Simulation summary

[r2SCAN+rVV10 with HSE06 band edges] 1L-MoTe2 contacted by TiN(100) (remark: this method failed a lab check: a barrier's change between two contacts, against spectra): n-type SBH = 0.198 eV, p-type SBH = 1.18 eV
[r2SCAN+rVV10 with HSE06 band edges] Lu2Ti2O7(100) (Fd-3m) with a TiSi(210) (Pnma) overlayer (remark: this method failed a lab check: a barrier's change between two metals on one substrate): n-type SBH = 0.367 eV, p-type SBH = 3.90 eV
[r2SCAN+rVV10 with HSE06 band edges] Y2SiO5(11-1) (C2/c) with a Ru(10-11) (P6_3/mmc) overlayer, lattice match 2 (remark: this method failed a lab check: a barrier's change between two metals on one substrate): n-type SBH = 2.80 eV, p-type SBH = 3.76 eV
[r2SCAN with hybrid band edges] amorphous Hf2Y2O7 on 4H-SiC (remark: a learned potential made the glass; this method failed a lab check: barrier for electrons): electron barrier height = 0.522 eV
[r2SCAN+rVV10 with HSE06 band edges] Fm-3m Al(100) on Fd-3m Mg2GeO4(110) (remark: this method failed a lab check: a barrier's change between two metals on one substrate): n-type SBH = 0.536 eV, p-type SBH = 4.71 eV
[r2SCAN+rVV10 with HSE06 band edges] CaCN2(01-12) (R-3m) with a Ti3InN(100) (Pm-3m) overlayer (remark: this method failed a lab check: a barrier's change between two metals on one substrate): n-type SBH = 2.34 eV, p-type SBH = 2.52 eV
[r2SCAN+rVV10 with HSE06 band edges] Li2O(111) (Fm-3m) with a MoO2(100) (P4_2/mnm) overlayer, lattice match 2 (remark: this method failed a lab check: a barrier's change between two metals on one substrate): n-type SBH = 5.75 eV, p-type SBH = 0.915 eV
[r2SCAN+rVV10 with HSE06 band edges] Ag(001)/scheelite-type CaMoO4(001): n-type SBH = 0.511 eV